Within RPBE on r²SCAN geometries, Bi substituting for Ti at the I2 intrinsic stacking fault on (0001) in titanium (P6_3/mmc) (remark: not checked against measurements) is found to have a segregation energy at the site closest to the fault plane (negative = bound) of -0.496 eV.
Cu in place of one Ni atom in the top plane of the Ni-terminated δ-Ni2Si(100) surface (axes b < a < c) was studied in RPBE on rescaled rev-vdW-DF2 geometries (remark: the same calculation in rev-vdW-DF2 missed its lab check on pure metals), where its segregation energy ΔE_seg referenced to a like site 4.4 Å beneath the surface (negative values favour this site) equals -0.55 eV.
Within rev-vdW-DF2, the Si-terminated PtSi(011) slab with N substituted at one Si site 3.1 Å below the surface (axes b < a < c, N relaxes off the site) (remark: this method missed its lab check on pure metals; a host atom moved far off its site; metastable, as the impurity lies lower away from the site; reference state: a whole plane shifted sideways, so it may depend on the slab's size) is found to have a segregation energy ΔE_seg referenced to a like site 5.1 Å beneath the surface (negative values favour this site) of 0.03 eV.
B on Si's site at the I3 (T2) stacking fault on (0001) in Si (P63/mmc) (charge -1) was studied in HSE06 on r²SCAN geometries (VASP) (remark: not checked against measurements), where its segregation energy at the site closest to the fault plane (negative = bound) equals -0.012 eV and its ΔE_seg (most favorable site near the fault, negative = segregation favored) equals -0.041 eV.
C substituting for one Si atom in the outermost atomic layer of Si-terminated CoSi2(111) was studied in r²SCAN+rVV10 on rescaled rev-vdW-DF2 geometries (remark: the same calculation in rev-vdW-DF2 missed its lab check on pure metals; the thin clean slab is slightly more stable with its upper planes slid; reference state: a whole plane shifted sideways, so it may depend on the slab's size), where its segregation energy ΔE_seg referenced to a like site 6.1 Å beneath the surface (negative values favour this site) equals -0.63 eV.
Be substituting for Ga at the I2 intrinsic stacking fault on (0001) in gallium nitride (P6_3mc) (charge -1) was studied in HSE06 on r²SCAN geometries (remark: not checked against measurements), where its dopant segregation energy at the site closest to the fault plane, taken from the side of the polar fault with the lower dopant energy, negative values meaning segregation is favored equals 0.097 eV and its minimum segregation energy over sites near the planar fault, for the side of the polar fault on which the defect has the lower energy, negative if bound to the fault equals 0.007 eV.
Cr replacing W at the peak of the γ-surface path for a 1/2[11-1] displacement on (112) in tungsten (Im-3m) was studied in r2SCAN (remark: not checked against measurements), where its segregation energy at the site closest to the fault plane (negative = bound) equals -0.262 eV.
Ir-site Pt at the (111) ISF in iridium (Fm-3m) was studied in PBEsol on r²SCAN geometries (remark: not checked against measurements), where its segregation energy at the site closest to the fault plane (negative = bound) equals -0.029 eV.